Computed values

When Pd2GeSb in Pmc21 is calculated with r2SCAN meta-GGA, the Pd–Ge nearest-neighbor distance is 2.51 Å and the Pd–Sb nearest-neighbor distance is 2.65 Å.
When tetragonal Ba$_{12}$Sr$_{3}$In in P4/mmm is calculated with r2SCAN meta-GGA, the nearest-neighbour spacing d(Ba–Ba) is 3.97 Å, the Ba–In nearest-neighbor distance is 3.97 Å and the Ba–Sr nearest-neighbor distance is 4.23 Å.
We ran r2SCAN+rVV10 on Ga2TeSeS in Cc, #9 and found that its Ga–S nearest-neighbor distance is 2.22 Å, its Ga–Se nearest-neighbor distance is 2.44 Å and its Ga–Te nearest-neighbor distance is 2.62 Å.
When rhombohedral KNa$_{2}$InF$_{6}$ in R3 is calculated with r2SCAN meta-GGA, the In–F nearest-neighbor distance is 2.08 Å, the Na–F nearest-neighbor distance is 2.21 Å and the K–F nearest-neighbor distance is 2.53 Å.
We ran r2SCAN+rVV10 on monoclinic AgPSe$_{3}$ in C2/m and found that its P–Se nearest-neighbor distance is 2.16 Å and its Ag–Se nearest-neighbor distance is 2.75 Å.
We ran r2SCAN meta-GGA on monoclinic ZrAgAu in P2$_{1}$/m and found that its nearest-neighbour spacing d(Ag–Ag) is 2.85 Å and its Zr–Au nearest-neighbor distance is 2.87 Å.
We ran r2SCAN meta-GGA on rhombohedral Ba$_{3}$Ni$_{7}$B$_{2}$ in R-3m and found that its Ni–B nearest-neighbor distance is 2.04 Å, its nearest-neighbour spacing d(Ni–Ni) is 2.56 Å and its Ba–Ni nearest-neighbor distance is 3.01 Å.
We ran r2SCAN meta-GGA on monoclinic BaPt$_{4}$Ge in C2/m and found that its Pt–Ge nearest-neighbor distance is 2.44 Å and its Ba–Pt nearest-neighbor distance is 3.23 Å.
We ran r2SCAN meta-GGA on MgAg5 in P-62m and found that its nearest-neighbour spacing d(Ag–Ag) is 2.91 Å and its Mg–Ag nearest-neighbor distance is 2.91 Å.
When Cs2GaBSe4 in C2 is calculated with r2SCAN+rVV10, the B–Se nearest-neighbor distance is 2.10 Å, the Ga–Se nearest-neighbor distance is 2.39 Å and the Cs–Se nearest-neighbor distance is 3.59 Å.
We ran r2SCAN meta-GGA on tetragonal Y$_{5}$In in P4/mmm and found that its Y–In nearest-neighbor distance is 3.27 Å and its nearest-neighbour spacing d(Y–Y) is 3.53 Å.
When monoclinic CsFeI$_{4}$ in P2$_{1}$/c is calculated with r2SCAN+U+rVV10, the Fe–I nearest-neighbor distance is 2.54 Å and the Cs–I nearest-neighbor distance is 3.92 Å.